Calculated properties

| crystal | theory | E − E(P21/c) [meV/atom] |
|---|---|---|
| anatase hafnium oxide | DFT (LDA) | 72.97 |